Simulation summary

uncovered (111) face of aluminum, W atom (in Cl4W; bonded to 4 Cl, and to 4 Al of the surface) of the adsorbed product of the step WCl5 → WCl4* + Cl*, adsorbate coverage of 0.91 per nm²
functional: PBEsol ΔSCF on r2SCAN+rVV10 geometries
remark: its lab check passed, but had no case like this; its calibration, in a metal, may not carry over; the product may have lower forms; about the mean of a spin-split line; less sure for a transition metal in a compound
W 4f7/2 core-level binding energy (CLBE, Fermi-level reference, aligned to one measured peak): 31.52 eV

molybdenum disilicide (I4/mmm), isolated [110] nanowire with a diameter of 2 nm, made, wire stoichiometry Mo36Si70, 106 atoms in the 1D unit cell
functional: RPBE on rescaled r2SCAN geometries
remark: not checked against measurements
energy per atom relative to the bulk crystal at 0 K (excess atoms referenced to Mo metal): 0.364 eV per atom
surface energy per nominal area at 0 K (excess atoms referenced to Mo metal): 2.14 J/m2

atomic P on the TiN(100) surface, 1.4 P atoms/nm², most stable site
functional: r2SCAN+rVV10 on rescaled rev-vdW-DF2 geometries
remark: the same calculation in rev-vdW-DF2 missed its lab check on pure metals
adsorption energy of P relative to gas-phase PH3 − 3/2 H2 (negative = exothermic): -0.23 eV

atomic H overlayer on Ru(10-11), 10.6 H atoms per nm²
functional: RPBE on rescaled rev-vdW-DF2 geometries
remark: the same calculation in rev-vdW-DF2 missed its lab check on pure metals
mean adsorption energy of H per atom, gas-phase ½ H2 reference, negative if exothermic: -0.46 eV

aniline adsorbed on GaN(10-10), with one F on each top Ga and one H on each top N, 1.01 intact molecules per nm²
functional: r2SCAN+rVV10
remark: not checked against measurements
adsorption energy E_ads (negative = exothermic): -0.96 eV

Mo (Im-3m), Cl-F pair (Cl on Mo's site and F off-centre on a vacant Mo site), 108-site supercell
functional: r2SCAN
remark: the two sharing one site, which wasn't tried, may be lower
Cl–F separation in the most stable configuration found: 2.41 Å

bare Pt(111), ordered monolayer of the sulfonic acid C8H18O3S (R-SO3H → RSO3* + ½ H2, R = octyl), 3.75 molecules per nm², 1 per cell
functional: rev-vdW-DF2
remark: this kind of calculation missed its lab check; such tilts were far too large
θ_tilt of the chains (vs surface normal): 45 deg

wurtzite GaN co-doped with Be (4.17% of cation sites) and Sn (4.17% of cation sites), zero stress, single Ga44Be2Sn2N48 SQS, lowest-energy unconstrained switching path found, 48 f.u. reversed
functional: HSE06 on r2SCAN+rVV10 geometries
computed band gap (at the transition state): 3.0 eV